Calculated properties

| crystal | space group | case | theory | remark | substitution energy [eV] |
|---|---|---|---|---|---|
| strontium copper oxide SrCu2O2 | No. 141 | Sc atom occupying a Cu lattice site (ScCu), 1 of 12 replaced | WC | doubtful: it includes the strain energy of another functional's geometry | -1.11 |
| Nb3Sb2Te5 | No. 217 | S atom occupying a Te lattice site (STe) (4-fold site), 1 of 20 replaced | N12 | doubtful: it includes the strain energy of another functional's geometry | 0.24 |
| Ta3NbMo4 intermetallic | No. 123 | Hf atom occupying a Nb lattice site (HfNb), 1 of 4 replaced | PET-OMat-S (machine-learned potential) | - | 0.20 |
| GaInAg2Se2Te2 | No. 5 | Bi atom occupying a Se lattice site (BiSe), 1 of 8 replaced | mBEEF | doubtful: it includes the strain energy of another functional's geometry | 1.62 |
| B2 InPd | - | Ru atom occupying an In lattice site (RuIn), 1 of 16 replaced | r²SCAN | - | 2.15 |
| Al4B2As3Sb3 | No. 8 | Sn atom occupying a Sb lattice site (SnSb) (site 2 of 3), 1 of 9 replaced | PBEsol | doubtful: it relaxed to a cell whose proportions differ from the given one's by over 8% | 0.61 |
| barium iridium rhodium boride BaIrRhB2 | No. 119 | P atom occupying a B lattice site (PB), 1 of 10 replaced | vdW-DF3-opt2 | - | -1.15 |
| pyrite PtN2 | - | Zr atom occupying a Pt lattice site (ZrPt), 1 of 8 replaced | PET-OMat-S+D3(BJ) (machine-learned potential) | - | -2.33 |
| Ga2In3PSb4 | No. 44 | Sn atom occupying a Sb lattice site (SnSb) (site 1 of 4), 1 of 12 replaced | r²SCAN | - | 0.85 |
| Cd3Se2Te | No. 44 | Bi atom occupying a Se lattice site (BiSe), 1 of 10 replaced | HSE06 | doubtful: it includes the strain energy of another functional's geometry | 2.88 |
| yttrium hafnium nitride Y4HfN5 | No. 87 | B atom occupying a N lattice site (BN) (next to 2 Hf and 4 Y), 1 of 15 replaced | HSE06 | - | 3.83 |
| magnesium iridium gallium germanide Mg3IrGa3Ge2 | No. 157 | Sb atom occupying a Ge lattice site (SbGe), 1 of 6 replaced | vdW-DF2 | doubtful: it includes the strain energy of another functional's geometry | -0.01 |